DFT results

With PBE+D3, we obtain for Al2In2P3As (Amm2) (remark: doubtful: it includes the strain energy of another functional's geometry) a ΔH_mix relative to In4P3As (Amm2) and Al4P3As (Amm2) of 12.39 meV/atom.